DFT results

Calculations on Ca2ZnSeS2 (Cmc21) with HSE06 yield a volume of 26.4 A^3/atom.

Calculations on CaCu (Cmcm) with r²SCAN yield a volume of 23.6 A^3/atom.